First-principles data

PET-MAD-S 1.6 (machine-learned potential) predicts that Ag7Al intermetallic (space group No. 2) has an atomic volume of 17.1 Å3/atom.
DFT-PBEsol gives Fe9CoPt2 (space group C2/m) (+1.5% biaxial strain in the (001) plane) an atomic volume of 12.2 Å3/atom.
PET-MAD-S 1.6 (machine-learned potential) predicts that CuAgCdSnSe2Te2 (space group No. 1) has an atomic volume of 29.0 Å3/atom.
PET-OMAD-S (machine-learned potential) gives MgHfZnCd (space group Amm2) an atomic volume of 18.8 Å3/atom.
DFT-PBEsol predicts that Fe4Ni3Mn intermetallic (space group No. 47) (remark: doubtful) has an atomic volume of 10.7 Å3/atom.
HSE12 gives cadmium palladium platinum germanide (CdPdPtGe2) (space group No. 119) an atomic volume of 18.3 Å3/atom.
DFT-PBEsol gives GaB2NSb2 (space group P3m1) an atomic volume of 16.0 Å3/atom.
DFT-PBEsol predicts that manganese palladium silicide (MnPd5Si) (space group No. 123) (biaxially strained by +3.6% in the (001) plane) has an atomic volume of 15.1 Å3/atom.
r²SCAN+D3(BJ) gives BeZnSeTe (space group Pmm2) an atomic volume of 22.2 Å3/atom.
SevenNet-l3i5 (machine-learned potential) predicts that lithium ruthenium selenide (LiRuSe3) (space group No. 148) has an atomic volume of 19.9 Å3/atom.
PET-OMat-S (machine-learned potential) gives Fe3Co3PdNi5 intermetallic (space group No. 25) an atomic volume of 11.4 Å3/atom.
DFT (r2SCAN) gives InGa3PSb3 (space group Amm2) an atomic volume of 28.0 Å3/atom.